First-principles data

When BeSn2Si2O7 (space group P-421m) is calculated with r2SCAN, the magnetic moment is 0.00 μB/atom.

When Li4CaW3O12 (space group P2/c) is calculated with r2SCAN, the shear modulus is 45 GPa and the Young's modulus (Y) is 113 GPa.

When NaCa12Sn4SbTe18 (space group Cm) is calculated with r2SCAN, the formation energy from the elements is -1.38 eV/atom.

We ran r2SCAN on KBF4 (space group P213) and found that its formation energy with respect to competing phases is 27 meV/atom.

We ran r2SCAN on the (100) surface plane of Ta35MoN18 (space group Cm) and found that its specific surface energy is 2.98 J/m².

When the (010) surface plane of Li5TiN3 (space group Imm2) is calculated with r2SCAN, the specific surface energy is 0.82 J/m².

We ran r2SCAN on Pd3Al4 (space group R3) (no spin) and found that its density ρ is 6.05 g/cm3, its atomisation energy per atom is 4.49 eV/atom and its electronic DOS g(EF) is 0.283 per eV per atom.

When LiBeB5As (space group Cmce) is calculated with r2SCAN+rVV10, the shear modulus is 124 GPa and the Young's modulus (Y) is 292 GPa.

Experimentally, BaClF (tetragonal, P4/nmm) has a density of 4.51 g/cm³ (291 K). We ran r2SCAN on BaClF (space group Pnma) and found that its density ρ is 4.69 g/cm3, its formation energy with respect to competing phases is 25 meV/atom and its atomisation energy per atom is 5.02 eV/atom.

In the lab, CaGe2O5 (phase not stated) shows a density of 4.86 g/cm³. We ran r2SCAN on CaGe2O5 (space group Pbca) and found that its density ρ is 5.04 g/cm3, its formation energy with respect to competing phases is 80 meV/atom and its atomisation energy per atom is 5.21 eV/atom.

We ran r2SCAN+rVV10 on RbBa2PCl2 (space group P63/mmc) and found that its shear modulus is 14 GPa and its Young's modulus (Y) is 37 GPa.

When NaCa11Sb6 (space group P4/nmm) is calculated with r2SCAN+rVV10, the shear modulus is 26 GPa and the Young's modulus (Y) is 63 GPa.

When the (130) surface plane of LuNi3B2 (space group Cmmm) (no spin) is calculated with r2SCAN, the specific surface energy is 2.23 J/m².

We ran r2SCAN on the (01-12) surface of Bi6Al5IrW6O36 (space group P321) and found that its E_vac − E_VBM is 6.09 eV.

When Sr2TiVO6 (space group I4/mmm) is calculated with HSE06, the magnetic moment is 0.00 μB/atom.

We ran r2SCAN+rVV10 on NaSc6RuI12 (space group R3) (remark: the magnetic order is undecided) and found that its magnetic moment is 0.00 μB/atom.

We ran r2SCAN+rVV10 on Na4W5S20 (space group P1) and found that its volume is 22.5 Å3/atom.

We ran r2SCAN on ZnIn2SnO6 (space group R3) and found that its formation energy from the elements is -1.77 eV/atom.

We ran r2SCAN+rVV10 on NiGe2O6 (space group P42/mnm) and found that its density ρ is 6.13 g/cm3, its formation energy with respect to competing phases is 44 meV/atom and its atomisation energy per atom is 4.89 eV/atom.

We ran r2SCAN on CsPt50 (space group I4/m) and found that its density ρ is 20.60 g/cm3, its formation energy with respect to competing phases is 118 meV/atom, its atomisation energy per atom is 5.48 eV/atom and its electronic DOS g(EF) is 1.63 per eV per atom.

When the (210) surface plane of Rh2SnAs (space group P21/c) is calculated with r2SCAN+rVV10, the work function φ is 4.77 eV.

We ran r2SCAN on the point defect V_Cd⁰ in LiCd2In5As4Te4 (space group P-421m) and found that its total magnetic moment change ΔM upon vacancy formation is 0.00 Bohr magnetons.

We ran r2SCAN+U ΔSCF, scaled to measurement on YAl3S6 (space group P4/ncc) and found that its estimated E_abs (Ce³⁺, lowest 4f→5d) is 3.13 eV.

We ran RPBE on the (0001) surface plane of Hf4Zr2Sn3N4 (space group P-6m2) (slab: large) and found that its RPBE-calculated hydrogen adsorption energy ΔE_H* is 0.36 eV.

We ran r2SCAN on ScHf6N9 (space group C2/m) and found that its density ρ is 10.89 g/cm3, its formation energy with respect to competing phases is 22 meV/atom and its atomisation energy per atom is 7.22 eV/atom.

We ran r2SCAN on the (110) surface of Lu2Mn2O7 (space group Fd-3m) (remark: may be polar) and found that its specific surface energy is 1.68 J/m².

When LiAgO (space group I4/mmm) is calculated with G0W0 with spin-orbit coupling, the theoretical energy band gap is 2.59 eV.

We ran PBEsol on HfRe (space group Pm-3m) and found that its shear modulus is 89 GPa and its Young's modulus (Y) is 236 GPa.

We ran r2SCAN+rVV10 on Pt7Sb (space group Fm-3m) and found that its formation energy from the elements is -0.10 eV/atom.

We ran r2SCAN on SrLa2O4 (space group Pnma) and found that its density ρ is 6.12 g/cm3, its formation energy with respect to competing phases is 43 meV/atom and its atomisation energy per atom is 6.44 eV/atom.

When Bi2SbTe3 (space group P-3m1) is calculated with r2SCAN+D4, the density ρ is 7.40 g/cm3, the formation energy with respect to competing phases is 8 meV/atom and the electronic DOS g(EF) is 0.02 per eV per atom.

We ran r2SCAN on the point defect V_O⁰ in In6MoO12 (space group R-3) (O-rich) and found that its defect formation enthalpy ΔHf is 3.30 eV.